We ran PBEsol on TiVN2 (space group Pmm2, no. 25) and found that its density of electronic states g(E) within roughly 0.2 eV on either side of the Fermi level is 0.784 states/eV per atom and its ⟨vF⟩ is 2.156 10⁵ m/s.

When SnSiO4 (space group C2/m) is calculated with PBEsol (remark: doubtful), the orientationally averaged effective hole mass (harmonic average) is 3.345 mₑ.

We ran MEAM (force field) on MnCoNi2 (space group C2/m) and found that its cell volume per atom is 11.3 Å³/atom.

When PbLaSn2O6 (space group R32, no. 155) is calculated with SevenNet-l3i5 (machine-learned potential), the cell volume per atom is 14.6 Å³/atom.

When TiTaMo2 (space group P4/mmm) is calculated with PBE, the density of electronic states g(E) within roughly 0.2 eV on either side of the Fermi level is 1.195 states/eV per atom and the ⟨vF⟩ is 4.656 10⁵ m/s.

We ran LAK on ordered Sn0.125Si0.875C (space group Cm, no. 8) (+1.5% shear strain between [001] and [010]) and found that its orientationally averaged effective hole mass (harmonic average) is 0.717 mₑ.

We ran PET-OMat-S (machine-learned potential) on alpha-LiAlO2 (space group R-3m) (+0.5% biaxial strain in the (0001) plane) and found that its lowest ω_opt(Γ) (< 0 if imaginary) is 222.0 cm^-1.

When ordered Hf0.5Zr0.5O2 (space group Pc, no. 7) (+0.5% uniaxial strain along [001]) is calculated with PBE, the unit-cell edge length a is 5.101 Å, the b is 5.068 Å, the c lattice constant is 5.321 Å, the density is 8.056 g/cm^3, the average distance from each atom to its closest neighbor is 2.070 Å and the d_min(Hf–first shell) is 2.043 Å.

We ran PBE on Ca6N2PSb (space group P4/mmm) (on the lattice of Ca6N2PAs) and found that its calculated energy gap is 0.47 eV.

When CdHg2Te3 (space group C222, no. 21) is calculated with MACE-MPA-0 (machine-learned potential), the cell volume per atom is 36.9 Å³/atom.

We ran MEAM (force field) on MnCo4Ni3 (space group P-4m2, no. 115) (-2% uniaxial strain along [001]) and found that its cell volume per atom is 11.1 Å³/atom.

When Mn3Sn3GeO8 (space group P1) is calculated with PBE+U, the unit-cell edge length a is 7.195 Å, the b is 7.233 Å and the c lattice constant is 12.80 Å.

We ran MACE-MPA-0 (machine-learned potential) on ordered Sc0.125Ga0.375Al0.5N (space group Cm, no. 8) (remark: without LO-TO splitting) and found that its highest Γ-point phonon frequency is 761 cm^-1.

We ran r2SCAN on Cs2AgYBr6 (space group P4/mmm) (P4/mmm order with 67% unlike pairs) and found that its cell volume per atom is 36.1 Å³/atom.

In experiments on unstrained ZnO (P63mc), the band gap is 3.2 eV (bulk). When rock-salt ZnO (-0.5% biaxial strain in the (001) plane) is calculated with WC, the calculated energy gap is 0.85 eV.

We ran PBEsol on ordered Sn0.5Ge0.5C3 (space group P-42m, no. 111) and found that its cell volume per atom is 9.5 Å³/atom.